Crystal, Symmetry, System, Theory, Remark, WF [eV]
rhombohedral Bi1 O12 Sc6 (10-11) surface, R-3, film 11.9 angstroms in thickness, HSE06, -, 7.04
rhombohedral C1 Ir1 V2 (11-20) surface, R3m, film 4.2 angstroms in thickness, HSEsol, -, 4.32
tetragonal N5 Sc1 Zr4 (1 1 0) surface, I4/m, film 15.2 angstroms in thickness, r²SCAN+SOC, -, 2.18
tetragonal Cu3 In1 (1 0 0) surface, I4/mmm, film 5.7 angstroms in thickness, HSE06, -, 4.18
CaScAu4, -, "(110) film, about 10 Å thick, with Cu for the outermost Au", HISS, -, 3.28
rhombohedral In1 N1 Ti2 (11-20) surface, R3m, film 6.1 angstroms in thickness, PBEsol, -, 3.52
tetragonal Ag1 Al4 (1 0 1) surface, I4/mmm, film 8.5 angstroms in thickness, PBEsol, -, 3.99
tetragonal Ge1 Ir2 La1 Si1 (1 0 0) surface, I4mm, film 16.5 angstroms in thickness, r2SCAN, -, 4.17
tetragonal Ru5 Ta1 Ti4 (1 0 1) surface, P4/mmm, film 12.0 angstroms in thickness, r2SCAN, -, 3.70
Zr3VIn2C2, P3m1, "(11-20) surface, 8.1 Å film", HSE06, -, 3.19
tetragonal Mo3 Ti5 (1 1 0) surface, P4/mmm, film 9.0 angstroms in thickness, PBEsol, -, 4.62
V2CrB6, P6/mmm, "(10-10) surface, 8.9 Å film", r2SCAN, doubtful, 5.30